DFT results

Ni2MnFe (P4/mmm) / WC / N(E) within ~0.2 eV of E_F 0.810 states/eV per atom / mean magnitude of the group velocity on the Fermi surface 3.289 10⁵ m/s / spin polarisation in the vicinity of the Fermi level -34.64 % / largest single-site spin moment (m_max) 3.249 μB
Sb3In2 (P-3m1), (10-11) slab, d_slab = 7.1 Å / AM05 / N(E) within ~0.2 eV of E_F 0.266 states/eV per atom
rock-salt ZrC (Fm-3m) / LDA / N(E) within ~0.2 eV of E_F 0.157 states/eV per atom / mean magnitude of the group velocity on the Fermi surface 5.543 10⁵ m/s
RbLi4La (P6/mmm) / PW91 / N(E) within ~0.2 eV of E_F 0.875 states/eV per atom
WReS2Te2 (Pm) / r²SCAN+rVV10 / N(E) within ~0.2 eV of E_F 0.412 states/eV per atom
InBi (P4/nmm), (001) slab, d_slab = 14.7 Å / revPBE (remark: doubtful) / N(E) within ~0.2 eV of E_F 0.330 states/eV per atom
TiNb (Cmmm), (100) slab, d_slab = 6.5 Å / PBE / N(E) within ~0.2 eV of E_F 1.452 states/eV per atom
rock-salt LuS, (110) slab, d_slab = 5.6 Å / PBEsol (remark: doubtful) / N(E) within ~0.2 eV of E_F 0.637 states/eV per atom
Fe2Ni3 (C2/m) / r²SCAN / N(E) within ~0.2 eV of E_F 0.763 states/eV per atom / spin polarisation in the vicinity of the Fermi level -65.51 % / largest single-site spin moment (m_max) 2.846 μB
VO2(R), (100) slab, d_slab = 6.8 Å / PBEsol / N(E) within ~0.2 eV of E_F 0.464 states/eV per atom / spin polarisation in the vicinity of the Fermi level 69.94 % / largest single-site spin moment (m_max) 1.443 μB
CuAl3 (C2/m), (010) slab, d_slab = 5.6 Å / r²SCAN (remark: doubtful) / N(E) within ~0.2 eV of E_F 0.374 states/eV per atom
CeNiAs (P63/mmc) / PBEsol (remark: doubtful) / N(E) within ~0.2 eV of E_F 1.672 states/eV per atom / spin polarisation in the vicinity of the Fermi level 55.06 %
Al2PAs (R-3m), (11-20) slab, d_slab = 16.4 Å / LDA / N(E) within ~0.2 eV of E_F 0.374 states/eV per atom
rock-salt HfN (Fm-3m), (001) surface, 9.1 Å film / PBE / N(E) within ~0.2 eV of E_F 0.456 states/eV per atom
AuGaAl (P4mm), (110) slab, d_slab = 12.9 Å / PBEsol / N(E) within ~0.2 eV of E_F 0.325 states/eV per atom
NbSSe (R3m), two-dimensional (2D) nanosheet, 4-layer-thick film / LDA / N(E) within ~0.2 eV of E_F 0.893 states/eV per atom
rock-salt YS, (001) slab, d_slab = 11.1 Å / r²SCAN+rVV10 / N(E) within ~0.2 eV of E_F 0.495 states/eV per atom
fcc Cu / revPBE / N(E) within ~0.2 eV of E_F 0.300 states/eV per atom / mean magnitude of the group velocity on the Fermi surface 10.88 10⁵ m/s
Ta2Mo2AsP3 (Cm), (010) slab, d_slab = 8.3 Å / r²SCAN+SOC / N(E) within ~0.2 eV of E_F 0.547 states/eV per atom
AgIn (C2/m), (100) slab, d_slab = 14.4 Å / WC (remark: doubtful) / N(E) within ~0.2 eV of E_F 0.333 states/eV per atom
Cu3Ni (Pm-3m), (111) slab, d_slab = 4.1 Å / r²SCAN+rVV10 (remark: doubtful) / N(E) within ~0.2 eV of E_F 0.616 states/eV per atom
fluorite-type CoSi2 (Fm-3m), (110) surface, 9.4 Å film / PBE / N(E) within ~0.2 eV of E_F 0.539 states/eV per atom
PtNiAl3 (P3m1) / PBE / N(E) within ~0.2 eV of E_F 0.215 states/eV per atom / VRH shear modulus G 75.64 GPa / Young's modulus (Voigt–Reuss–Hill average) 192.4 GPa / elastic tensor component C11 227.6 GPa / elastic tensor component C12 95.15 GPa / elastic tensor component C13 82.32 GPa
Au, (111) film, about 12 Å thick, with Ag for the outermost Au / r²SCAN / N(E) within ~0.2 eV of E_F 0.270 states/eV per atom